First-principles data

LC-ωPBE-D3(BJ)/SMD//B3LYP-D4 with no outer waters and a literature proton hydration energy gives the reduction [Cu(C6H12NO4)(H2O)2]⁺ + e⁻ = [Cu(C6H12NO4)(H2O)] + H2O in aqueous solution (ligand, in any protonation state: bicinate) (remark: the same calculation in ωB97M-V/SMD missed its lab check; the method's mean absolute error on like measurements is 0.44 V) a standard redox potential (vs. SHE) of 0.02 V.
harmonic transition-state theory on r2SCAN+rVV10//rev-vdW-DF2 predicts that the decomposition of surface-bound COOH to surface-bound CO2 and H on Ru(10-15) with 8.9 coadsorbed CO per nm² (surface cell area 1.35 nm²) (remark: the same calculation in rev-vdW-DF2 missed its lab check on clean surfaces' barriers; the layer rearranges into a higher form than its reference, and a lower one may exist; the search may have missed a lower arrangement of the layer) has a lg(k_fwd/s⁻¹) at 200 °C of 5.2, a lg(k_fwd/s⁻¹) at 300 °C of 6.5, a lg(k_fwd/s⁻¹) at 400 °C of 7.4 and a log10 of the site-normalized backward rate constant in s⁻¹ at unit coverages, 300 °C of 3.7.
harmonic transition-state theory on r2SCAN+rVV10//rev-vdW-DF2 gives SiCl3OH* splitting into SiCl3* and OH* on the (112) facet of tetragonal WSi2, Si-terminated, with 12.9 O per nm² preadsorbed (surface cell area 1.24 nm²) (remark: the same calculation in rev-vdW-DF2 missed its lab check on clean surfaces' barriers; the surface itself rearranges; may include a further rebuilding of the surface; only an estimate, as no saddle converged) a log10 of the reactive sticking coefficient at 300 °C, neglecting site blocking by the layer of -11.6.
r2SCAN meta-GGA predicts that an O atom (bonded to 2 In and 1 Zn; to 2 In and 1 Ga without the defect; 2.59 Å from the defect) at an O vacancy with one H 4.0 Å away (charge -1; as H on metal; the missing O was bonded to 2 In and 1 Ga; the metals nearest to the vacant site are Zn at 1.7 Å, In at 2.0 Å, In at 2.5 Å, Zn at 3.0 Å and Ga at 3.5 Å) in amorphous InGaZnO4 generated with a cooling rate of 270 K/ps (remark: not checked against measurements; a learned potential made the glass; it may ionize in a larger cell; metals trap two of the electrons, and in HSE06 such forms are almost never as stable as charge +1; without the cell's charged background, about 0.2 eV higher per unit of positive charge; with the core hole its sign may differ) has an initial-state O 1s core-level binding energy shift relative to the O average in the defect-free film of -0.49 eV and an initial-state oxygen 1s core-electron binding energy minus that of the same atom without the defect of -0.70 eV.
r2SCAN meta-GGA predicts that an Rh atom inserted into amorphous La2O3 (q = +2, ensemble mean over amorphous models, lowest-energy site in each) (remark: a learned potential made the glass) has a Rh Bader charge of 0.78 e and a total magnetization of 1 Bohr magnetons.
r2SCAN+rVV10 predicts that monoclinic (P21/c) HfO2 with Sc on 6.25% of the cation sites and Mo on 3.12% of the cation sites (stress-free, one quasi-random Hf29Sc2MoO64 cell) (remark: not checked against measurements) has a bulk modulus K (VRH) of 183 GPa and a Hill shear modulus, G_H of 101 GPa.
harmonic transition-state theory on optB88-vdW//rev-vdW-DF2 gives the reaction SiH3CH3* → CH3* + SiH3* on Si-terminated IrSi(011) (axes b < a < c) precovered with 8.9 CH3 per nm² (surface cell area 1.57 nm²) (remark: the same calculation in rev-vdW-DF2 missed its lab check on clean surfaces' barriers; the layer has a lower arrangement that the search missed; the barrier may be too high, as the path starts above the reactants' lowest state; counts from the reactant's rearranged layer; the top may be too high, as its layer is in a higher form than the reactant's; the barrier may be too low, as DFT didn't follow the whole path) a log10 of the site-normalized backward rate constant in s⁻¹ at unit coverages, 300 °C of -4.7 and a log10 of the reactive sticking coefficient at 300 °C, neglecting site blocking by the layer of -25.5.
r2SCAN meta-GGA gives the point defect K_{Zr} in HfZrO4 (HZO) (P-1) (ordered alloy) (remark: this charge state isn't settled) a Bader charge on K for defect charge state q = +1 of 0.83 e, a Bader charge on K for defect charge state q = -1 of 0.80 e and a Bader charge on K for defect charge state q = -3 of 0.78 e.
r2SCAN+rVV10 predicts that the band of the skeletal bend at SiH bonded to two N and O (mixed with the skeletal bend at N bonded to two C, Hf and Si; one mode per cell) at the reacting site after the step Hf-O-H* + SiH(NMe2)3 → Hf-O-SiH(NMe2)2* + HNMe2 (earlier: HfCl4 binds at O-H and loses Cl as HCl, then H2O replaces the grafted group's Cl with OH, releasing HCl (three times)) on OH-terminated α-cristobalite SiO2(101) with 4.9 single Si-OH groups per nm² (cell area 1.6 nm²) (remark: such values missed their lab check in r2SCAN+rVV10; the product may have lower forms) has a harmonic vibrational wavenumber ν̃ of 477 cm⁻¹ and a harmonic wavenumber after deuteration (H → D) of 453 cm⁻¹.
HSE06 on r2SCAN geometries predicts that a Ga atom (bonded to 4 O; 3.41 Å from the defect) at an O vacancy holding two H (charge 0; as two H on metals; the missing O was bonded to 1 Ga and 3 Zn; nearest metals Ga at 1.8 Å, Zn at 2.1 Å, Zn at 2.2 Å, Zn at 3.1 Å and Zn at 3.2 Å) in amorphous GaZnO_x (Ga/Zn = 1/2) (remark: such values missed their lab check; a learned potential made the glass; includes a lasting rearrangement of the glass) has a quadrupole interaction constant C_Q of the ⁷¹Ga nucleus of 16.7 MHz.
r2SCAN+rVV10 predicts that the reaction O-Zr(C5H5)(NMe2)2* + H2O → O-Zr(C5H5)(NMe2)(OH)* + HNMe2 (co-reactant's ligand exchange; following O-H* + ZrCp(NMe2)3 → O-Zr(C5H5)(NMe2)2* + HNMe2; the grafted Zr is bonded to two O and one OH of the surface) on hydroxylated m-ZrO2(001) slab carrying 7.5 bridging OH groups per square nanometre (1.07 nm² supercell) has a transition-state Hirshfeld charge of the reacting oxygen atom of -0.21 e, a transition-state Hirshfeld charge of the reacting hydrogen atom of 0.12 e, a slab HOMO energy vs. vacuum after reaction (any gas-phase product removed) of -5.83 eV, a slab LUMO energy relative to vacuum after the reaction step (any gaseous product removed) of -2.74 eV and a difference in surface-normal dipole per cell, reacted surface without any gaseous product minus the step's starting surface (positive towards the vacuum) of -0.32 e Å.
r2SCAN+rVV10 predicts that a Cl atom (in ClSi; bonded to Si) of reacted Si2Cl6 (split into Cl3Si (on Pd), 2 × Cl (on Pd) and ClSi (on Pd)) on uncovered (111) face of palladium (at a coverage of 0.95/nm²) (remark: other products may be lower) has a bond length d(Cl-Si) of 2.02 Å and a z − z(top heavy atom of the adsorbate-free surface) of 3.6 Å.
DFT (PBEsol) predicts that Ca/Hf co-doped zinc-blende Al0.67Sc0.33N (8.33% Ca and 8.33% Hf, as fractions of cation sites) (cell and ions relaxed to zero stress, single Al24Sc16Hf4Ca4N48 SQS cell) (remark: the same calculation in HSE06 missed its lab check) has a calculated bandgap energy (counting any defect levels) of 1.91 eV.
optB88-vdW on rev-vdW-DF2 geometries predicts that an ordered monolayer of the amine C12H27N (R-NH2 → RNH2*, R = dodecyl) on bare NiAl(110) (remark: this kind of calculation missed its lab check) has a surface coverage giving the lowest energy per molecule, out of 3.46 and 4.33 of 3.46 molecules/nm².
RPBE//rev-vdW-DF2 predicts that the reaction Ta(NH3)Cp2* → TaCp2* + NH3* on N-terminated ε-TaN(10-11) has an activation energy from the adsorbed reactant of 0.33 eV.
r2SCAN meta-GGA predicts that an Ag atom inserted into amorphous Al3O3N (q = -1, midgap Fermi level, mean over the most stable site in each supercell) (remark: not checked against measurements; a learned potential made the glass) has a formation energy in the Ag-rich limit (bulk Ag reference) of 3.58 eV and a solution energy relative to an isolated Ag atom of 0.71 eV.
r2SCAN+rVV10//rev-vdW-DF2 predicts that I adatom on (CH3)3CN-precovered (2.4 per nm²), Si-terminated tetragonal MoSi2(112) (surface cell area 1.65 nm²) (remark: the same calculation in rev-vdW-DF2 missed its lab check on clean surfaces) has an E_ads (negative if bound) of -2.60 eV.
r2SCAN meta-GGA gives an O atom (bonded to 2 Ga and 1 Zn; 2.85 Å from the defect) at interstitial H (charge -1; as H on metal; nearest metals Ga at 1.5 Å, Zn at 2.2 Å, Ga at 2.7 Å, Ga at 3.2 Å and Zn at 3.7 Å) in amorphous GaZnO_x (Ga/Zn = 2/1) (remark: such values missed their lab check; a learned potential made the glass; usually not the lowest form at this charge) a C_Q(¹⁷O) of 4.06 MHz and an EFG asymmetry parameter η of 0.45.
r2SCAN meta-GGA gives substitutional zinc (Zn_Hf) near the interface in an amorphous HfO2-on-InGa3Zn2O8 stack, both layers amorphous (d = 0.9 Å from interface 2 into a-HfO2, local coordination 6 × O) (remark: one site in one model; a metastable level in HSE06; the glass itself may hold the carrier; involves a charge at which the stack's own anions bond to each other; the same calculation in HSE06 missed its lab check) a Fermi level above the amorphous InGa3Zn2O8 VBM at which charge states 0 and -1 have equal formation energy of 0.78 eV.
r2SCAN meta-GGA predicts that B substituting for Ga at the Ga core of a 30° Shockley partial in GaAs (gallium arsenide) (F-43m) (Burgers vector 1/6⟨112⟩, line along ⟨110⟩, glide plane (111), core structure: glide set, with its core atoms paired along the line, one defect per 16.0 Å of line) has a shortest interatomic distance from B in the bulk crystal (charge state 0) of 2.17 Å, a Löwdin atomic charge on B in the bulk (q = 0) of -0.37 e and a defect-induced volume change upon relaxation in the bulk, charge 0 of -21.4 Å^3.
r2SCAN+rVV10 predicts that the etch step *WOCl2 + *Cl → WOCl3(g) (the W is an adatom, and takes Cl from the terrace) on W(110) with 5.3 Cl per nm² on its terrace (1.13 nm² cell) (remark: not checked against measurements; a higher saddle may lie on the way; the open-shell product is less sure; the saddle may be that of another motion) has an overall barrier including desorption (largest rise from any state to a later one) of 5.15 eV.
r2SCAN ΔSCF on HSE06 geometries gives a P atom (bonded to 4 In at 2.60 to 2.69 Å; 2.6 Å from the defect's centre; 1.6 Å into the InP from the interface) at an In dangling bond (backed by two P and one O) (charge +1; 0.6 Å into the InP from the interface) in a stack of Al2O3 on indium-terminated (001) InP (remark: atoms' shifts narrowly missed their lab check; one small model of the interface; the defect has rebonded away from its first site) an E_B(P 2p, with defect) − E_B(P 2p, same atom without defect) of 0.66 eV.
TASK on r2SCAN geometries predicts that substitutionally Hf-doped Zn2SnO4 (P4122) (12.5% of Zn sites, 3.1×10²¹ cm⁻³) (neutral dopant in a periodic supercell, site coordinated by 6 O, undoped r2SCAN lattice parameters, site symmetry 1, without SOC) (remark: not checked against measurements; another form is close in energy, and other methods may prefer it) has a doping-induced valence band edge shift (aligned at the host cores) of -0.095 eV, a band-unfolding weight of the VBM state of 64 % and a Hf-projected weight of the valence-band edge of 0.3 %.
r2SCAN+rVV10 gives an antipolar Pbca HfO2 (010) slab in vacuum (6 cation layers) (indexed with a = 10.0 Å, b = 5.2 Å, c = 5.0 Å, 2 × (O → NH) per 50 Å² on each surface) (remark: not checked against measurements) an average nearest-neighbour bond length in cation plane 1 counted inwards from the surface (mean of upper and lower faces) of 2.075 Å, an average nearest-neighbour bond length in cation plane 2 counted inwards from the surface (mean of upper and lower faces) of 2.127 Å and an average nearest-neighbour bond length in cation plane 3 counted inwards from the surface (mean of upper and lower faces) of 2.131 Å.